Simulation summary

At the PBE level, RuGe [Pm-3m] shows a G<sub>H</sub> of 70.08 GPa, an aggregate Young's modulus Y (VRH) of 189.2 GPa, a stiffness matrix element C11 of 389.7 GPa, a stiffness matrix element C12 of 120.2 GPa, a stiffness matrix element C44 of 43.80 GPa and a VRH Poisson's ratio of 0.350.
According to PET-OMAD-S (machine-learned potential), AlGa<sub>2</sub>As<sub>3</sub> [Cmc2<sub>1</sub>, No. 36] has a G<sub>H</sub> of 36.09 GPa, an aggregate Young's modulus Y (VRH) of 91.77 GPa, a VRH Poisson's ratio of 0.271, a Vickers hardness H<sub>V</sub> from an empirical formula of 5.450 GPa, an aggregate compressional wave velocity V<sub>P</sub> of 4.920 km s⁻¹ and an aggregate shear-wave velocity V<sub>S</sub> of 2.756 km s⁻¹.
At the PET-OMat-S+D3(BJ) (machine-learned potential) level, GaIn<sub>5</sub>Te<sub>2</sub>Se<sub>4</sub> [Cm, No. 8] shows a G<sub>H</sub> of 14.80 GPa, an aggregate Young's modulus Y (VRH) of 37.36 GPa and a VRH Poisson's ratio of 0.263.
According to LDA, zincblende GeC has a G<sub>H</sub> of 156.6 GPa, an aggregate Young's modulus Y (VRH) of 372.6 GPa, a ΔH<sub>mix</sub> from the Fd-3m end members Ge and C of 388.3 meV atom⁻¹, a VRH Poisson's ratio of 0.190, an aggregate compressional wave velocity V<sub>P</sub> of 8.264 km s⁻¹ and an aggregate shear-wave velocity V<sub>S</sub> of 5.115 km s⁻¹.
At the SevenNet-0 (machine-learned potential) level, YInGeSiO7 [P1] shows a G<sub>H</sub> of 47.41 GPa, an aggregate Young's modulus Y (VRH) of 126.4 GPa, a max. Γ phonon freq. (computed cell) of 957.1 cm^-1 and a mixing enthalpy with respect to Cm Y<sub>2</sub>GeSiO<sub>7</sub> and Cm In<sub>2</sub>GeSiO<sub>7</sub> of 0.005 meV atom⁻¹.
At the rigid-ion Morse (force field) level, ordered Si<sub>0.5</sub>Ge<sub>0.5</sub>O<sub>2</sub> [Cmmm, No. 65] shows a G<sub>H</sub> of 150.4 GPa and an aggregate Young's modulus Y (VRH) of 385.6 GPa.
According to PET-OMat-S (machine-learned potential), AlSb [F-43m] has a G<sub>H</sub> of 28.21 GPa, an aggregate Young's modulus Y (VRH) of 71.06 GPa, a stiffness matrix element C11 of 75.04 GPa, a stiffness matrix element C12 of 36.37 GPa, a stiffness matrix element C44 of 36.33 GPa and a VRH Poisson's ratio of 0.260. In the lab, it shows a shear modulus of 33 GPa (polycrystal, 298 K), a Young's modulus of 79.4 GPa (zincblende, isotropic polycrystal average), a C11 of 89.4 GPa (300 K), a C12 of 44.2 GPa (300 K), a C44 of 41.6 GPa (cubic ZnS structure) and a Poisson's ratio of 0.26 (polycrystal, 298 K).
At the MACE-MPA-0 (machine-learned potential) level, Ba2SrNb3O9 [P-3m1] shows a G<sub>H</sub> of 72.03 GPa, an aggregate Young's modulus Y (VRH) of 187.9 GPa, a max. Γ phonon freq. (computed cell) of 574.8 cm^-1, a mixing enthalpy with respect to Pm-3m SrNbO<sub>3</sub> and Pm-3m BaNbO<sub>3</sub> of 2.603 meV atom⁻¹, a VRH Poisson's ratio of 0.304 and an aggregate compressional wave velocity V<sub>P</sub> of 6.436 km s⁻¹.
At the SevenNet-l3i5 (machine-learned potential) level, W<sub>3</sub>Si<sub>4</sub>Ge<sub>2</sub> [Fmm2, No. 42] shows a G<sub>H</sub> of 95.86 GPa, an aggregate Young's modulus Y (VRH) of 251.2 GPa, a max. Γ phonon freq. (computed cell) of 444.7 cm^-1, a mixing enthalpy with respect to I4/mmm WSi<sub>2</sub> and I4/mmm WGe<sub>2</sub> of 13.17 meV atom⁻¹, a VRH Poisson's ratio of 0.310 and an aggregate compressional wave velocity V<sub>P</sub> of 5.773 km s⁻¹.
According to MACE-MPA-0 (machine-learned potential), Al<sub>2</sub>Co<sub>3</sub>Ir<sub>3</sub> [P-6m2, No. 187] has a G<sub>H</sub> of 77.35 GPa, an aggregate Young's modulus Y (VRH) of 207.2 GPa, a stiffness matrix element C11 of 331.7 GPa, a stiffness matrix element C12 of 172.7 GPa, a stiffness matrix element C13 of 138.4 GPa and a stiffness matrix element C33 of 370.3 GPa.
According to r²SCAN+D3(BJ), InAlSbAs [P3m1] has a G<sub>H</sub> of 29.95 GPa, an aggregate Young's modulus Y (VRH) of 76.78 GPa, a stiffness matrix element C11 of 102.5 GPa, a stiffness matrix element C12 of 41.39 GPa, a stiffness matrix element C13 of 29.14 GPa and a stiffness matrix element C33 of 123.5 GPa.
According to PET-OMat-S (machine-learned potential), HfZr7C8 [C2/m] has a G<sub>H</sub> of 156.7 GPa, an aggregate Young's modulus Y (VRH) of 379.9 GPa, a max. Γ phonon freq. (computed cell) of 661.9 cm^-1, a VRH Poisson's ratio of 0.212, an aggregate compressional wave velocity V<sub>P</sub> of 7.670 km s⁻¹ and an aggregate shear-wave velocity V<sub>S</sub> of 4.634 km s⁻¹.